Computed values

Q: What does DFT-PBEsol give for ordered WFe₃Si₀.₅Ge₁.₅ (No. 107)?
A: The calculated band gap Eg is 0.0 eV.